At the DFT-PBEsol level, MoRb4S4 [P-43m] shows a cell volume per atom of 32 A^3/atom. According to DFT-HSE06, K2Na4I5Cl [C2/m] (+3.6% [010]/[001] shear strain) has an average nearest-neighbor distance ⟨dNN⟩ of 3.144 Å, a shortest K–neighbor distance in the first coordination shell of 3.088 Å and a longest center-to-vertex distance in the K coordination polyhedron of 3.488 Å. At the DFT-HSE06 level, Al3MnY3SiGe [P-6] (AFM stacking of FM (0001) layers) (remark: doubtful: it includes the strain energy of another functional's geometry) shows a total energy relative to the ferromagnetically initialized calculation of -303.9 meV per Mn atom. According to GFN1-xTB (tight binding), Nb7Ni [R-3m] has a cell volume per atom of 19 A^3/atom. According to DFT-HSE06, NaLiBeGeSe4 [I-4] (-1% uniaxial strain along [001]) has a cell volume per atom of 23 A^3/atom. At the SevenNet-0+D3(BJ) (machine-learned potential) level, C2H9N4O4Sb [Cc] (remark: without LO-TO splitting) shows a highest-frequency Γ mode without LO–TO splitting of 3365 cm^-1. According to DFT (LDA), VCl3 [R-3] has a DOS within ~0.2 eV of EF of 0.997 states/eV per atom, a spin polarisation in the vicinity of the Fermi level of 100 % and a largest local magnetic moment (spin contribution) of 1.680 μ_B. According to PET-MAD-S 1.6 (machine-learned potential), Sr3Li4Si2 [C2/m] (remark: doubtful: it relaxed to a cell whose proportions differ from the given one's by over 8%) has a compression modulus of 27 GPa.